Computed values

r²SCAN on r²SCAN+rVV10 geometries run on OH-terminated α-cristobalite SiO₂(101) bearing 4.9 single Si–OH groups per square nanometer, Si atom (in C2H7Si; bonded to H and 2 C, and to O of the surface) of the adsorbed product of the step O-SiMe2(NMe2)* → O-SiHMe2* + MeN=CH2 (earlier: SiMe2(NMe2)2 binds at O-H and loses NMe2 as HNMe2), at a coverage of 0.61/nm² (remark: the product may have lower forms) finished: Q_Bader of Si (ground state) = 2.87 e, final-state Bader charge of Si, including the core-hole charge = 2.23 e, ΔN_Bader of the adsorbate (core-hole state minus ground state, overestimates charge transfer) = 0.21
optB88-vdW//rev-vdW-DF2 run on SiCl₃N(C(CH₃)(NCH₃))(CH₃)* → SiCl₂N(C(CH₃)(NCH₃))(CH₃)* + Cl* on the Co/Si-terminated CoSi(100) surface (remark: the same calculation in rev-vdW-DF2 missed its lab check; a lower, chelated state may have been missed; DFT didn't follow the whole path) finished: transition-state energy relative to the adsorbed reactant = 0.26 eV
r²SCAN+rVV10 run on amorphous SiO₂ (OH/Si = 1/6, modeled as Si₃₆O₇₅H₆), reaction Si-OH + H2 → Si-H + H2O of one molecule with one Si-OH bond, scission of one typical 1.61 Å bond, first shell of attacked Si: 4 O, of departing O: 1 H + 1 Si, O-centered angle involving this bond 127° (remark: this method missed its lab check on reaction energies; the glass is a bond-switching model) finished: Gibbs free energy of reaction at 25 °C with the byproduct released to the gas phase and each gas at 1 bar = 1.24 eV, Gibbs free energy of reaction at 400 °C with the byproduct released to the gas phase and each gas at 1 bar = 1.12 eV, Gibbs free energy of reaction at 900 °C with the byproduct released to the gas phase and each gas at 1 bar = 1.01 eV
GGA-PBEsol run on wz-AlN:Li,Ti with 2.08% Li and 4.17% Ti as percentages of all cation sites, fully relaxed Al₄₅Ti₂LiN₄₈ supercell, one special quasi-random structure finished: static dielectric constant in the c-plane, strain-clamped = 8.71, εzz (static, z ∥ c) at constant strain = 10.65
ωB97M-V//ωB97X-D3(BJ) run on H loss from CH₂CN⁺ to give CHCN⁺ in the gas phase, parent molecule: cyanomethyl radical (remark: not checked against measurements) finished: energy change on dissociation at 0 K = 4.80 eV
RPA+rSE@PBEsol//r²SCAN+rVV10 run on H₂O adsorbed on H-terminated Si(111), with one H on each top Si atom, associative (non-dissociative) adsorption at 0.87 nm⁻² (remark: not checked against measurements) finished: E_ads (negative for stable adsorption) = -0.11 eV
optB88-vdW//rev-vdW-DF2 run on the reaction 31 Mo(s) + Mo(PhEt)2(g) → 16 Mo2C(s) + 10 H2(g), PhEt: ethylbenzene (remark: this method missed its lab check, putting depositions too far uphill) finished: ΔE_rxn (electronic) = -8.04 eV, reaction free energy ΔG(T = 200 °C, pi = 1 bar for each gas) = -15.63 eV, reaction free energy ΔG(T = 300 °C, pi = 1 bar for each gas) = -16.67 eV, reaction free energy ΔG(T = 400 °C, pi = 1 bar for each gas) = -17.76 eV
r²SCAN+rVV10//rev-vdW-DF2 run on chd adsorbed on Ni(111), chd: 1,3-cyclohexadiene (remark: the same calculation in rev-vdW-DF2 missed its lab check on binding energies) finished: adsorption Gibbs free energy ΔG_ads(T, p) at T = 200 °C and p = 10 Pa, harmonic approximation = -0.66 eV, adsorption Gibbs free energy ΔG_ads(T, p) at T = 300 °C and p = 10 Pa, harmonic approximation = -0.38 eV, adsorption Gibbs free energy ΔG_ads(T, p) at T = 400 °C and p = 10 Pa, harmonic approximation = -0.11 eV
HSE06 ΔSCF on r²SCAN+rVV10 geometries run on pristine am-InGaZnO₄ surface, F atom (bonded to W, and to Zn of the surface) of intact adsorbed WF6, at a coverage of 0.86/nm² (remark: not checked against measurements; one small patch, and a learned potential made the glass; partly dissociated, with a bond stretched by over 18%; a bond of the surface opens) finished: F 1s core-level shift with respect to W-bound F in gaseous WF₆ = -2.12 eV
PBE0-D3(BJ)//ωB97X-D3(BJ) run on gaseous IrOF2⁺, singlet, cation of: difluorooxoiridium finished: singlet–triplet splitting ΔEST (triplet minus singlet, no ZPE) = 0.20 eV
PBE0-D3(BJ)/SMD//B3LYP-D4 run on the aqueous cleavage of the Ge-S bond of GeH2(OH)-SGeH3 (a cluster model of GeS2) by water, 3 further explicit waters, in pure water, associative path (remark: this method missed its lab check; rough, as its top isn't a saddle) finished: effective activation Gibbs energy at 25 °C (maximum rise above the lowest preceding minimum, reactants included) = 90.9 kJ/mol, per-bond log10 TST rate (rate in s⁻¹) in water alone at T = 25 °C = -3.1
LAK with a full core hole on r²SCAN geometries run on amorphous phase of In-Ga-Zn-O with 4:2:3 cation stoichiometry, O atom (neighbours Ga at 1.82 Å (which has 4 O), Zn at 1.99 Å (5 O), In at 2.08 Å (6 O); 3.38 Å from the defect) at an O vacancy (charge 0; the missing O was bonded to 1 In and 2 Ga; nearest metals Ga at 1.5 Å, In at 1.7 Å, Ga at 2.9 Å, In at 3.0 Å and Zn at 3.2 Å), 1 eV broadening, energies calibrated against the measured ZnO peak (remark: not checked against measurements; a learned potential made the glass) finished: peak absorption cross section at the oxygen K edge (1st peak out of 3) = 0.91 Mb, O K-edge XAS peak cross-section (peak 2 of 3) = 0.56 Mb, σ_peak (O K-edge XAS, peak 3 of 3) = 0.69 Mb